Calculated properties

1. NbW6Mo5 (space group Immm), neutral H interstitial, 24-atom cell, from the pure elements: DFT-HSE06 (remark: doubtful: it includes the strain energy of another functional's geometry) formation energy 0.37 eV
2. Li2In2SiS6 (space group Cc), neutral S vacancy (site 6 of 6), 44-atom cell, from the pure elements: MS-PBEl (remark: doubtful: it includes the strain energy of another functional's geometry) formation energy 2.09 eV
3. monoclinic Ga₄InNAs₄ (space group Cm), neutral As-site vacancy (V_As) (site 4 of 4), relative to the pure elements, supercell of 30 atoms: DFT-PBEsol formation energy 2.30 eV
4. triclinic YNaP₂S₆ (space group P-1), neutral antisite P on the S sublattice (P_S) (site 5 of 6), relative to the pure elements, supercell of 40 atoms: r2SCAN+rVV10 (remark: doubtful: it includes the strain energy of another functional's geometry) formation energy 2.36 eV